DFT results

| crystal | space group | system | method | remark | formation energy [eV/atom] |
|---|---|---|---|---|---|
| Ti9InGa2N3 (titanium indium gallium nitride) | P-3m1 | - | PBEsol | - | -1.06 |
| tantalum tetratelluride | P4/mcc | - | SCAN | - | -0.24 |
| Ba-Sr-Ca compound BaSr2Ca3 | P4/mmm | - | r2SCAN | - | 0.03 |
| Ru-Cu compound RuCu | P-6m2 | - | MACE-MPA-0 (machine-learned potential) | - | 0.30 |
| NbMoCr3C2 | Cm | - | r2SCAN | - | -0.06 |
| Ti3Sb | Pm-3m | - | r2SCAN | doubtful: it includes the strain energy of another functional's geometry | -0.39 |
| HgZnSeTe | Pmn21 | - | r2SCAN-L | doubtful: it includes the strain energy of another functional's geometry | -0.39 |
| Sc6Zr2Ag | P-62m | - | PET-OMat-S (machine-learned potential) | - | -0.06 |
| Ca2Pd2Bi | C2/c | - | r2SCAN | - | -0.79 |
| MgV2Rh3 | P4/mmm | - | PBEsol | - | -0.40 |
| ZnBe3SeTe3 | Pmm2 | - | HSE06 | - | -0.58 |
| Hf2ZrTaSe8 (hafnium zirconium tantalum selenide) | Pm | 2D slab, 1 layer | HSE06+D3(BJ) | doubtful: it includes the strain energy of another functional's geometry | -1.18 |
| Cd4ZnSeS4 | P1 | - | PBEsol | - | -0.64 |
| Ti-Ir-Zn compound Ti5Ir6Zn | Immm | - | optPBE-vdW | doubtful: it includes the strain energy of another functional's geometry | -0.81 |
| RhNi3Se8 | P-3m1 | - | HSE06 | doubtful: it includes the strain energy of another functional's geometry | -0.38 |
| MoWPt4Si6 (molybdenum tungsten platinum silicide) | Pm | - | HSE06 | doubtful: it includes the strain energy of another functional's geometry | -0.70 |